CCSD(T)//ωB97X-D3(BJ) gives the gas-phase dissociation SiH(vinyl) → Si(vinyl) + H (remark: not checked against measurements) a BDE at 0 K of 3.23 eV.

B2GP-PLYP-D3(BJ)//ωB97X-D3(BJ) predicts that the gas-phase dissociation TiF2(NMe2) → TiF2 + NMe2 (remark: not checked against measurements) has a BDE at 0 K of 3.72 eV.